At the DD-PBE0 on HSE06 geometries level, a complex of N at a substitutional site and an O interstitial in diamond cubic silicon (charge 0, spin 1/2, about C1 symmetry, nucleus: Si with 4 Si at 2.35 to 2.36 Å, 3.73 Å from the atom with the most spin) shows a spin-up minus spin-down electron count in the atom's Voronoi cell of 0.035 electrons.